Computed values

At the GGA-PBEsol level, orthorhombic ordered TiPtGe0.5Si0.5 (Pmn21) (uniaxial strain ∥ [010]: +0.5%) shows a volume of 15.0 Å³ per atom.
According to revTPSS, orthorhombic ordered CoNiAs1.5P0.5 (Pmm2) (under 20 GPa) has a D(E) averaged from about 0.2 eV below to about 0.2 eV above E_F of 0.530 states/eV per atom.
At the SCAN level, orthorhombic Pd2Ge (Pnma) (in the Ni2Ge lattice) shows a D(E) averaged from about 0.4 eV below to about 0.4 eV above E_F of 0.263 states/eV per atom.
At the GGA-PBE level, MgHgZn2Te4 (P-4m2) (-0.75% uniaxial strain along [100]) shows a hole eff. mass (directional harmonic avg.) of 0.168 m0, an E_strained − E_unstrained of 0.265 meV/atom and a stress along the uniaxial loading direction (positive for tension) of -0.352 GPa.